DFT results

formula & space group & theory & result \\
\hline
Mg4Hg11MoSe16 & Fmm2 & r2SCAN+rVV10 & energy of formation -0.5 eV/atom \\
cuspidine-type La₄Ga₂O₉ & - & r2SCAN+U ΔSCF, scaled to measurement & estimated energy of Ce³⁺'s lowest 4f-5d absorption 2.99 eV \\
(010)-oriented ordered HfGa₁.₅Al₀.₅ surface & Cmmm, No. 65 & r2SCAN meta-GGA & work function 4.0 eV \\
Cd₂Ga₂Se₅ & P2₁, No. 4 & HSE06 hybrid DFT & theoretical least direct gap 2.19 eV; theoretical band gap with spin-orbit coupling 2.06 eV \\